Calculated properties

When C3H6N10O2 in Pc is calculated with r2SCAN+rVV10, the C 2p orbital occupancy per atom is 2.2, the occupied C 2p band center relative to the valence band maximum is -5.91 eV, the H 1s orbital occupancy per atom is 0.5, the occupied H 1s band center relative to the valence band maximum is -7.33 eV, the O 2p orbital occupancy per atom is 4.4 and the occupied O 2p band center relative to the valence band maximum is -3.44 eV.

We ran r²SCAN on Sr2Pt7O18 in P-1 and found that its Pt 5d orbital occupancy per atom is 7.5, its normalized first moment of the occupied Pt 5d projected density of states about EF is -4.42 eV, its O 2p orbital occupancy per atom is 4.8 and its normalized first moment of the occupied O 2p projected density of states about EF is -3.92 eV.

When Y2Ru5GeB2 in P4/mbm is calculated with r²SCAN, the Ge 4p orbital occupancy per atom is 2.8, the normalized first moment of the occupied Ge 4p projected density of states about EF is -3.59 eV, the B 2p orbital occupancy per atom is 2.4 and the normalized first moment of the occupied B 2p projected density of states about EF is -3.59 eV.

When La8NiIn3 in P6_3mc is calculated with r²SCAN, the La 5d orbital occupancy per atom is 2.2, the normalized first moment of the occupied La 5d projected density of states about EF is -1.49 eV, the La 4f orbital occupancy per atom is 0.1, the normalized first moment of the occupied La 4f projected density of states about EF is -1.14 eV, the Ni 3d orbital occupancy per atom is 8.8 and the normalized first moment of the occupied Ni 3d projected density of states about EF is -2.23 eV.